Calculated properties

With PBEsol, we obtain for SnHfSi2O8 (space group P3m1) (remark: doubtful) a reciprocal of the direction-averaged inverse hole effective mass of 2.307 mₑ.

Calculations on Te$_{6}$O$_{11}$Br$_{2}$ (space group Cmcm, orthorhombic) with r2SCAN yield a reciprocal of the direction-averaged inverse hole effective mass of 1.111 mₑ.

Calculations on cubic SrSnO$_{3}$ (uniaxial [111] strain of +1%) with LDA yield a reciprocal of the direction-averaged inverse hole effective mass of 1.085 mₑ.

With PBEsol, we obtain for Mg$_{3}$ZnSe$_{4}$ (space group P$\bar{4}$3m, cubic) (lattice parameters set to ZnCd$_{3}$Se$_{4}$ values) a reciprocal of the direction-averaged inverse hole effective mass of 0.409 mₑ, a Voigt–Reuss–Hill shear modulus of 18.13 GPa, a Young's modulus (Voigt–Reuss–Hill average) of 47.35 GPa, an elastic stiffness coefficient c$_{11}$ of 55.68 GPa and an elastic stiffness coefficient c$_{12}$ of 33.08 GPa.